Computed values

Crystal; Symmetry; Case; Functional; Shortest Ar-Ru distance [Å]; Shortest Ar-Al distance [Å]; Distance of Ar from the nearest ideal Al site (a vacated one) [Å]
Ru2Al3; I4/mmm; Ar trapped at a vacancy of Al, the lowest of the inequivalent Al sites, Ar next to 5 Ru and 9 Al; r2SCAN meta-GGA; 2.63; 2.72; 0.17